DFT results

GeSi₁₃C₂ [No. 8], In incorporated on the Si sublattice (In_Si) (site 1 of 10), 1 of 26 replaced by HSE06 => density of electronic states g(E) within roughly 0.4 eV on either side of the Fermi level 0.080 states/eV per atom
titanium aluminum carbide 312 MAX phase, Sb incorporated on the Al sublattice (Sb_Al), 1 of 8 replaced by r²SCAN => density of electronic states g(E) within roughly 0.4 eV on either side of the Fermi level 0.292 states/eV per atom
ZrVN₂ [No. 156], Nb incorporated on the Zr sublattice (Nb_Zr) (site 1 of 3), x_Nb = 16.7% by r2SCAN+D3(BJ) => density of electronic states g(E) within roughly 0.4 eV on either side of the Fermi level 0.581 states/eV per atom
MnPt₃Sb₈ [No. 148] by PBEsol (remark: not the ground state) => density of electronic states g(E) within roughly 0.4 eV on either side of the Fermi level 0.380 states/eV per atom, spin polarization P close to the Fermi level -38.61 %, largest on-site spin moment 2.768 Bohr magnetons
TaNb2VN4 [P-6m2], Cr substituting for V, 1 in 4 by r2SCAN+rVV10 => density of electronic states g(E) within roughly 0.4 eV on either side of the Fermi level 0.152 states/eV per atom
CaPd₂GaGe [No. 129] by BEEF-vdW => density of electronic states g(E) within roughly 0.4 eV on either side of the Fermi level 0.529 states/eV per atom
Au₃Ag₇Sn [No. 156], neutral Au on the Ag site (Au_Ag) (next to 7 Ag, 2 Au and 2 Sn), 33-atom simulation cell by r2SCAN+SOC => density of electronic states g(E) within roughly 0.4 eV on either side of the Fermi level 0.282 states/eV per atom
Sc₂AlSe [No. 166] by LDA => density of electronic states g(E) within roughly 0.4 eV on either side of the Fermi level 0.443 states/eV per atom
W₂TiVO₈ [No. 10], neutral O monovacancy (v_O) (next to 2 Ti and 1 W), 24-atom simulation cell by OFR2 (remark: not the ground state) => density of electronic states g(E) within roughly 0.4 eV on either side of the Fermi level 0.444 states/eV per atom, spin polarization P close to the Fermi level 29.60 %, total magnetic moment per cell 7.776 Bohr magnetons, largest on-site spin moment 1.953 Bohr magnetons
CrFe₂AlB₄ [No. 47], Ge incorporated on the Al sublattice (Ge_Al), 1 of 4 replaced by r²SCAN => density of electronic states g(E) within roughly 0.4 eV on either side of the Fermi level 0.325 states/eV per atom, spin polarization P close to the Fermi level 15.77 %, total magnetic moment per cell 16.73 Bohr magnetons, largest on-site spin moment 1.519 Bohr magnetons
La2RuPt3P4 [P-4m2] by rMS-RPBEl => density of electronic states g(E) within roughly 0.4 eV on either side of the Fermi level 0.434 states/eV per atom
Ti₂GaN MAX phase, Co incorporated on the Ga sublattice (Co_Ga), 1 of 8 replaced by PBEsol => density of electronic states g(E) within roughly 0.4 eV on either side of the Fermi level 0.461 states/eV per atom
h-TiAl₂, Ag incorporated on the Al sublattice (Ag_Al) (site 1 of 3), 1 of 24 replaced by PBEsol => density of electronic states g(E) within roughly 0.4 eV on either side of the Fermi level 0.506 states/eV per atom
Sn₄GeSi₇ [No. 1], Bi incorporated on the Sn sublattice (Bi_Sn) (site 2 of 4), 1 of 12 replaced by PBEsol => density of electronic states g(E) within roughly 0.4 eV on either side of the Fermi level 0.170 states/eV per atom
V₂Ru₃Zn [No. 123], Cu incorporated on the Ru sublattice (Cu_Ru) (next to 6 Ru and 8 V), 1 of 12 replaced by HSE06 => density of electronic states g(E) within roughly 0.4 eV on either side of the Fermi level 0.223 states/eV per atom
Co₅Ni₄ [No. 139], neutral Co monovacancy (V_Co) (next to 8 Co and 4 Ni), 27-atom simulation cell by r²SCAN => density of electronic states g(E) within roughly 0.4 eV on either side of the Fermi level 0.952 states/eV per atom, spin polarization P close to the Fermi level -71.82 %, total magnetic moment per cell 34.55 Bohr magnetons, largest on-site spin moment 2.016 Bohr magnetons
D022 niobium trialuminide [No. 139], Ta incorporated on the Al sublattice (Ta_Al) (site 2 of 2), 1 of 27 replaced by PBEsol => density of electronic states g(E) within roughly 0.4 eV on either side of the Fermi level 0.291 states/eV per atom
triiron silicide [No. 225] by PBEsol => density of electronic states g(E) within roughly 0.4 eV on either side of the Fermi level 0.930 states/eV per atom, spin polarization P close to the Fermi level 20.68 %, largest on-site spin moment 2.482 Bohr magnetons [experimental value: ordered moment = 2.2 μB (DO3, for Fe, Fe [B] site, 8 Fe neighbours)]
YPdAu4 [R3m], Cd substituting for Au (6-fold site), 25% Cd by LDA => density of electronic states g(E) within roughly 0.4 eV on either side of the Fermi level 0.414 states/eV per atom
HfTaAl4 [F-43m], neutral Al-on-Hf antisite, 48-atom cell by optPBE-vdW => density of electronic states g(E) within roughly 0.4 eV on either side of the Fermi level 0.446 states/eV per atom
shandite Co3Sn2Se2 [R-3m], neutral Co vacancy, 28-atom cell by HSE06 => density of electronic states g(E) within roughly 0.4 eV on either side of the Fermi level 0.136 states/eV per atom, spin polarization P close to the Fermi level 44.49 %, largest on-site spin moment 1.806 Bohr magnetons
In₄Bi₃ [No. 148] by r²SCAN => density of electronic states g(E) within roughly 0.4 eV on either side of the Fermi level 0.435 states/eV per atom
Sn₃Si₄C₃ [No. 1], Ge incorporated on the C sublattice (Ge_C) (site 3 of 3), 1 of 9 replaced by PBEsol => density of electronic states g(E) within roughly 0.4 eV on either side of the Fermi level 0.177 states/eV per atom
ScHfPt [No. 62], Ni incorporated on the Pt sublattice (Ni_Pt), 1 of 8 replaced by PBEsol => density of electronic states g(E) within roughly 0.4 eV on either side of the Fermi level 0.729 states/eV per atom
Ta6Mo5Co [Immm] by PBEsol => density of electronic states g(E) within roughly 0.4 eV on either side of the Fermi level 0.631 states/eV per atom, Voigt–Reuss–Hill shear modulus 105.0 GPa, isotropic Young's modulus in the Voigt–Reuss–Hill (VRH) scheme 275.6 GPa, νH 0.312, longitudinal sound velocity vl (polycrystalline) 5.221 km s⁻¹, polycrystalline shear wave velocity 2.727 km s⁻¹
Zr3Ti3Ir2 [R32] by r²SCAN => density of electronic states g(E) within roughly 0.4 eV on either side of the Fermi level 1.143 states/eV per atom
ZrIrCo₄ [No. 216], neutral Co on the Ir site (Co_Ir), 24-atom simulation cell by TM => density of electronic states g(E) within roughly 0.4 eV on either side of the Fermi level 1.198 states/eV per atom, spin polarization P close to the Fermi level -61.82 %, total magnetic moment per cell 26.28 Bohr magnetons, largest on-site spin moment 1.778 Bohr magnetons
Mg3Y3Ir2Zn [P31m] by r²SCAN => density of electronic states g(E) within roughly 0.4 eV on either side of the Fermi level 0.597 states/eV per atom
Zr₃Nb₅C₄N₄ [No. 1] by rev-vdW-DF2 => density of electronic states g(E) within roughly 0.4 eV on either side of the Fermi level 0.329 states/eV per atom
TaNbRu2 [P4/mmm] by rVV10 => density of electronic states g(E) within roughly 0.4 eV on either side of the Fermi level 1.074 states/eV per atom
NbRuGe [No. 187], neutral Ru on the Ge site (Ru_Ge), 36-atom simulation cell by PBEsol => density of electronic states g(E) within roughly 0.4 eV on either side of the Fermi level 0.654 states/eV per atom
WMoRu₅Co [No. 38], neutral Ru monovacancy (V_Ru) (site 1 of 3), 32-atom simulation cell by HSEsol => density of electronic states g(E) within roughly 0.4 eV on either side of the Fermi level 0.629 states/eV per atom